CaCoRuO6 (P312, no. 149) by r2SCAN+U => average volume of calcium atoms by Bader partitioning 12.3 Å³, average volume of cobalt atoms by Bader partitioning 6.8 Å³, average volume of ruthenium atoms by Bader partitioning 9.1 Å³, average volume of oxygen atoms by Bader partitioning 13.1 Å³
Y(CN2)F (Cmcm, no. 63) by r2SCAN => shortest C–N bond length 1.22 Å, shortest Y–F bond length 2.25 Å
Y3MgPt8 (R3m, no. 160) by r2SCAN => unscreened intraband plasma energy 3.44 eV, lowest of the three principal unscreened plasma energies 3.39 eV, solar absorptivity of the opaque material 40 %, visible light transmittance of a 10 nm film 15 %, width of the photon-energy range with hyperbolic dispersion 0.00 eV, mean imaginary dielectric constant ε₂ due to interband transitions at wavelengths of 800 to 2500 nm 41
manganous phosphate (Mn3(PO4)2) (P21/c, no. 14) by r2SCAN+U => hydrostatic pressure coefficient of the energy gap -5.7 meV/GPa, calculated volume deformation potential of the band gap aV 0.48 eV, log-log slope of magnetic moment versus volume 0.06, B 83.5 GPa
TaFe2B2 (P21/m, no. 11) by r2SCAN => DOS at the Fermi level (SOC included) 0.45 per eV per atom, cohesion energy calculated with SO coupling 6.17 eV/atom
CrNb3Te6 (P6322, no. 182) by r2SCAN+rVV10 => saturation magnetisation μ_0M_s 0.15 T, spin polarization ratio at the Fermi level 81 %
CrRuO4 (I41md, no. 109) by r2SCAN+U => log-log slope of magnetic moment versus volume 0.67, B 226 GPa
TiO (P1) by r2SCAN+U => avg. Bader charge (Ti) 1.40 e, avg. Bader charge (O) -1.40 e